Computed values

low-density a-InGaZnO4 model with ρ = 5.53 g·cm⁻³, In atom (bonded to 5 O; to 6 O without the defect; 3.89 Å from the defect) at an O vacancy holding two H (charge 0; as two H on metals; the missing O was bonded to 1 In, 1 Ga and 1 Zn; nearest metals Zn at 2.6 Å, In at 2.6 Å, Ga at 2.7 Å, Zn at 2.9 Å and Zn at 3.2 Å)
functional: r²SCAN
remark: not checked against measurements; a learned potential made the glass; with the core hole its sign may differ
In 1s binding energy shift without final-state effects, relative to the In average in the defect-free film: -0.42 eV
In 1s binding energy shift in the initial-state approximation, relative to the same atom without the defect: -0.13 eV